Computed values

We ran PBEsol on the band of the antisymmetric C-H stretch of CH3 bonded to Si (6 modes per cell) at the reacting site after the step SiMe3(NMe2) → SiMe3* + NMe2* on bare monoclinic ZrO2(-111) (1.3 nm² cell) (remark: the product may have lower forms) and found that its average length of the bonds undergoing the stretching vibration is 1.104 Å.

When the band of the O-H stretch of OH bonded to B (one mode per cell) at the reacting site after the step B-O-H* + Hf(NMe2)4 → B-O-Hf(NMe2)3* + HNMe2 (earlier: BCl3 binds at O-H and loses Cl as HCl, then H2O replaces the grafted group's Cl with OH, releasing HCl (twice)) on OH-terminated α-cristobalite SiO2(101) with 4.9 single Si-OH groups per nm² (1.6 nm² cell) is calculated with rev-vdW-DF2 (remark: the product may have lower forms), the average length of the bonds undergoing the stretching vibration is 0.973 Å.

When the band of the antisymmetric C-H stretch of CH3 bonded to three Mo (one mode per cell) at the reacting site after the step AlMe2(OiPr) → AlMe(OiPr)* + Me* on clean Mo(110) (1.1 nm² cell) is calculated with r²SCAN+rVV10 (remark: the product may have lower forms), the average length of the bonds undergoing the stretching vibration is 1.122 Å and the k_∥ (Cartesian, interatomic, along the bond) is 23.4 eV/Å².

When the band of the Si-N stretch of NH2 bonded to Si (the higher in wavenumber of 2 such; 2 modes per cell) at the reacting site after the step N-H* + Hf(NMe2)4 → N-Hf(NMe2)3* + HNMe2 on (0001)-oriented β-Si3N4 with 6.0 NH2 and 6.0 NH surface species per nm² (1.5 nm² cell) is calculated with r²SCAN+rVV10 (remark: the product may have lower forms), the average length of the bonds undergoing the stretching vibration is 1.716 Å, the k_∥ (Cartesian, interatomic, along the bond) is 21.4 eV/Å² and the weight of the assigned motion in the band is 74 %.

When the band of the W-C stretch of C bonded to O and W (2 modes per cell) at the reacting site before the step W(CO)5* → W(CO)4* + CO* (earlier: W(CO)6 dissociates at its bond to CO) on clean Ru(0001) (1.0 nm² cell) is calculated with r²SCAN+rVV10, the average length of the bonds undergoing the stretching vibration is 2.050 Å, the k_∥ (Cartesian, interatomic, along the bond) is 7.5 eV/Å² and the weight of the assigned motion in the band is 42 %.

We ran PBEsol on the band of the antisymmetric Hf-O stretch of O bonded to four Hf (one mode per cell) at the reacting site before the step O-H* + O-Hf(OH)3* → (O)2Hf(OH)2* + H2O (earlier: HfCl4 binds at O-H and loses Cl as HCl, then H2O replaces the grafted group's Cl with OH, releasing HCl (three times)) on hydroxylated (-111) surface of monoclinic HfO2 with 2.3 terminal OH/nm² and 2.3 bridging OH/nm² (1.3 nm² cell) and found that its average length of the bonds undergoing the stretching vibration is 2.213 Å.

When the band of the Zr-O stretch of O bonded to two Zn and Zr (one mode per cell) at the reacting site before the step O-ZrCl3* + H2O → O-ZrCl2(OH)* + HCl (earlier: ZrCl4 binds at O-H and loses Cl as HCl) on amorphous InGaZnO4 with 6.9 OH/nm² (1.2 nm² cell) is calculated with rev-vdW-DF2 (remark: one small patch, and a learned potential made the glass; other bonds also changed, which the equation doesn't show), the average length of the bonds undergoing the stretching vibration is 1.936 Å.

When the band of the antisymmetric Hf-O stretch of OH bonded to Hf (mixed with the bend of OH bonded to Hf; the higher in wavenumber of 2 such; one mode per cell) at the reacting site before the step O-H* + O-Hf(OH)3* → (O)2Hf(OH)2* + H2O (earlier: HfCl4 binds at O-H and loses Cl as HCl, then H2O replaces the grafted group's Cl with OH, releasing HCl (three times)) on hydroxylated α-Al2O3(0001), with 15.3 bridging OH per nm² (1.4 nm² cell) is calculated with PBEsol, the average length of the bonds undergoing the stretching vibration is 1.993 Å.

We ran r²SCAN+rVV10 on the band of the O-H stretch of hydrogen-bonded OH bonded to Si (one mode per cell) at the reacting site before the step O-H* + O-MoO2Cl* → (O)2MoO2* + HCl (earlier: MoO2Cl2 binds at O-H and loses Cl as HCl) on Si(100)-(2×1), with one OH and one H on each dimer, and every OH on the same side of the row (1.2 nm² cell) and found that its average length of the bonds undergoing the stretching vibration is 0.972 Å, its k_∥ (Cartesian, interatomic, along the bond) is 43.9 eV/Å² and its hydrogen-bonding distance r(H···O) is 1.87 Å.

When the band of the symmetric Si-C stretch of CH3 bonded to Si (mixed with the Al-N stretch of NH bonded to Al and Si; Si-N stretch of NH bonded to Al and Si; the lower in wavenumber of 2 such; one mode per cell) at the reacting site after the step N-H* + SiMe3(NMe2) → N-SiMe3* + HNMe2 on AlN(10-10) with 1 ML NH2 atop surface Al and 1 ML H atop surface N (one per site) (0.9 nm² cell) is calculated with rev-vdW-DF2 (remark: the product may have lower forms), the average length of the bonds undergoing the stretching vibration is 1.890 Å.

We ran PBEsol on the band of the symmetric N-C stretch of CH3 bonded to N (one mode per cell) at the reacting site after the step SiMe3(NMe2) → SiMe3* + NMe2* on bare β-Ga2O3(010) (1.4 nm² cell) (remark: the product may have lower forms) and found that its average length of the bonds undergoing the stretching vibration is 1.483 Å.

We ran rev-vdW-DF2 on the band of the C-C stretch of CH bonded to two C and Ir (mixed with the bend of CH bonded to two C and Ir; the highest in wavenumber of 3 such; one mode per cell) at the reacting site after the step RuCp2 → Ru(C5H5)* + C5H5* on clean Ir(111) (1.0 nm² cell) (remark: the product may have lower forms) and found that its average length of the bonds undergoing the stretching vibration is 1.463 Å.

When the band of the O-H stretch of weakly hydrogen-bonded OH bonded to Ga (one mode per cell) at the reacting site after the step O-H* + MoO2Cl2 → O-MoO2Cl* + HCl on GaAs(110), with one OH on each top Ga and one H on each top As (1.4 nm² cell) is calculated with r²SCAN+rVV10 (remark: the product may have lower forms), the average length of the bonds undergoing the stretching vibration is 0.968 Å, the k_∥ (Cartesian, interatomic, along the bond) is 47.8 eV/Å² and the hydrogen-bonding distance r(H···O) is 2.49 Å.

We ran rev-vdW-DF2 on the band of the C-C stretch of CH3 bonded to C (mixed with the rock of CH3 bonded to C; the 3rd highest in wavenumber of 3 such; one mode per cell) at the reacting site after the step O-H* + Hf(NEtMe)4 → O-Hf(NEtMe)3* + HNEtMe on Ge(100)-(2×1) surface made up of H–Ge–Ge–OH dimers with all OH groups on one side of the row (1.3 nm² cell) (remark: the product may have lower forms) and found that its average length of the bonds undergoing the stretching vibration is 1.524 Å.

We ran rev-vdW-DF2 on the band of the antisymmetric Sn-O stretch of O bonded to Hf and three Sn (the lower in wavenumber of 2 such; one mode per cell) at the reacting site after the step HfCl4 → HfCl3* + Cl* on bare rutile SnO2(110) (1.3 nm² cell) (remark: the product may have lower forms) and found that its average length of the bonds undergoing the stretching vibration is 2.126 Å.

When the band of the Si-O stretch of OH bonded to Si (mixed with the bend of OH bonded to Si; motion of the slab's own bonds; the lower in wavenumber of 2 such; 3 modes per cell) at the reacting site before the step O-H* + SiMe3(NMe2) → O-SiMe3* + HNMe2 on Si0.5Ge0.5(100), with OH on each dimer's Si and H on its Ge, on alternate sides of the row (1.2 nm² cell) is calculated with rev-vdW-DF2 (remark: one random arrangement of the alloy), the average length of the bonds undergoing the stretching vibration is 1.677 Å.

We ran r²SCAN+rVV10 on the band of the Ga-N stretch of NH bonded to Ga and Si (mixed with the Si-N stretch of NH bonded to Ga and Si; one mode per cell) at the reacting site after the step N-H* + SiMe3(NMe2) → N-SiMe3* + HNMe2 on GaN(10-10) with 1 ML NH2 atop surface Ga and 1 ML H atop surface N (one per site) (1.0 nm² cell) (remark: the product may have lower forms) and found that its average length of the bonds undergoing the stretching vibration is 1.893 Å, its k_∥ (Cartesian, interatomic, along the bond) is 12.4 eV/Å² and its weight of the assigned motion in the band is 42 %.

We ran PBEsol on the band of the antisymmetric Ru-Al stretch of Al bonded to eight Al and Ru (mixed with the motion of the slab's own bonds; one mode per cell) at the reacting site after the step RuCp2 → Ru(C5H5)* + C5H5* on clean Al(111) (1.1 nm² cell) (remark: the product may have lower forms) and found that its average length of the bonds undergoing the stretching vibration is 2.380 Å.